Simulation summary

Task: estimate the HISS result for RbLiZnF6 (P312).
Answer: average volume per atom 15.7 A^3/atom